[phonons alone in r²SCAN, at 300 K] Mg2Ni3Ge in P63/mmc, spin-orbit: if heavy: r2SCAN electron-phonon resistivity at 300 K, SOC-corrected where applicable = 13.47 micro-ohm cm, electron mean free path λ at 300 K (r2SCAN, with any SOC correction) = 15.5 nm
[r2SCAN] HfCu in Cm: theoretical density = 11.98 g/cm3, E_coh = 5.27 eV per atom, DOS at the Fermi level = 0.71 per eV per atom